First-principles data

MgCdHgSe3 [P3m1]
functional: PET-MAD-S 1.6 (machine-learned potential)
E_form: -0.83 eV per atom

L10 CoNi
functional: GGA-PBEsol
E_form: 0.01 eV per atom

NbTi3Si4 [Pmmm]
functional: GGA-PBEsol
remark: doubtful: it includes the strain energy of another functional's geometry
E_form: -0.57 eV per atom

Ga3PAs2 [P3m1], P3m1 order with 17% unlike pairs
functional: PET-OMAD-S (machine-learned potential)
E_form: -0.33 eV per atom

PbGeS4 [Cmmm]
functional: r²SCAN
remark: doubtful: it includes the strain energy of another functional's geometry
E_form: 0.04 eV per atom

Ta5HfC3Si3 [Cm]
functional: PW91
remark: doubtful: it includes the strain energy of another functional's geometry
E_form: -0.43 eV per atom

gamma′-Co4N, in the ferromagnetic phase
functional: GGA-PBEsol
E_form: 0.01 eV per atom

TaVSe5 [I4mm]
functional: GGA-PBE
remark: doubtful: it includes the strain energy of another functional's geometry
E_form: -0.18 eV per atom

NiAu [R-3m]
functional: GGA-PBEsol
E_form: 0.17 eV per atom

CsTlMnO2 [C2/m]
functional: PBE+U
E_form: -1.47 eV per atom

InAlPAs [Pmn21]
functional: GGA-PBEsol
E_form: -0.33 eV per atom

AuCuSn8 [C222]
functional: r²SCAN
E_form: 0.08 eV per atom

In3Cu5O4 [Pm]
functional: SCAN
remark: doubtful: it includes the strain energy of another functional's geometry
E_form: -0.54 eV per atom

SnCdO2 [P4mm]
functional: SevenNet-l3i5 (machine-learned potential)
remark: doubtful: it includes the strain energy of another functional's geometry
E_form: -0.99 eV per atom

ordered IrGe0.5Si0.5 [P21]
functional: GGA-PBE
E_form: -0.34 eV per atom

CoAuSn8 [C222]
functional: LAK
remark: doubtful: it includes the strain energy of another functional's geometry
E_form: 0.27 eV per atom

Pb4SSeTe2 [Fmmm]
functional: GGA-PBE
E_form: -0.46 eV per atom

CrNb3C2N2 [P-6m2]
functional: MACE-MPA-0 (machine-learned potential)
remark: not the ground state
E_form: -0.53 eV per atom

ordered Zr0.5Hf0.5C [P4/mmm]
functional: r²SCAN
E_form: -1.10 eV per atom

CoCu [P4/nmm]
functional: PET-OMat-S (machine-learned potential)
E_form: 0.08 eV per atom

In2SeS [P-6m2]
functional: PBE+D3(BJ)
E_form: -0.52 eV per atom

ordered CrS0.5Se0.5 [P4mm]
functional: PET-OMat-S (machine-learned potential)
remark: doubtful: it includes the strain energy of another functional's geometry
E_form: -0.39 eV per atom

ordered InP0.4As0.6 [Cm]
functional: LDA
E_form: -0.21 eV per atom

InGa2ScN4 [P-42m]
functional: SevenNet-l3i5 (machine-learned potential)
E_form: -0.60 eV per atom

In2Ga3N2As3 [Imm2]
functional: GGA-PBE
E_form: -0.04 eV per atom

Si6C5Ge [R3]
functional: LDA
remark: doubtful: it includes the strain energy of another functional's geometry
E_form: 0.04 eV per atom

NiCu2 [Fm-3m]
functional: MACE-MPA-0 (machine-learned potential)
E_form: 0.46 eV per atom

Ru3Sb [Pm-3m]
functional: GGA-PBEsol
E_form: 0.29 eV per atom

ordered Sc0.5In0.5N [R-3m]
functional: GGA-PBEsol
remark: doubtful: it includes the strain energy of another functional's geometry
E_form: -0.95 eV per atom

TiSn4S10 [P-3m1]
functional: MACE-MPA-0+D3(BJ) (machine-learned potential)
E_form: -0.70 eV per atom

ordered Ta0.5Nb0.5N [Pmm2], Pmm2-type order, 17% pairs of dissimilar atoms
functional: PET-MAD-S 1.6 (machine-learned potential)
E_form: -1.36 eV per atom

NbWVS6, two-dimensional structure
functional: r²SCAN
remark: doubtful: it includes the strain energy of another functional's geometry
E_form: -1.02 eV per atom